DFT results

optB88-vdW run on butter of arsenic (R-3), at p = 1 GPa finished: hole mass (harmonic mean over directions) = 2.841 m_e
GLLB-SC run on zirconium(IV) fluoride (Ccce), at p = 6 GPa (remark: doubtful) finished: hole mass (harmonic mean over directions) = 4.513 m_e
GGA-PBEsol run on GeSi2N4 (R3m), at p = 16 GPa finished: hole mass (harmonic mean over directions) = 0.827 m_e
PBE+D3(BJ) run on SiPI (Ima2) (remark: doubtful: the gap is so narrow that the bands may be inverted) finished: hole mass (harmonic mean over directions) = 0.857 m_e
DFT-LDA run on ZnIn2SiO6 (R-3) (remark: doubtful) finished: hole mass (harmonic mean over directions) = 1.655 m_e
PBE+D3(BJ) run on zinc-blende indium monophosphide (F-43m) finished: hole mass (harmonic mean over directions) = 0.110 m_e [measured: hole mass 0.56 m_e (300 K)]
GGA-PBEsol run on Zr2GeSiO8 (I-4) (remark: doubtful) finished: hole mass (harmonic mean over directions) = 1.486 m_e
GGA-PBE run on Ba2TiSnO6 (P4mm) (remark: doubtful) finished: hole mass (harmonic mean over directions) = 1.135 m_e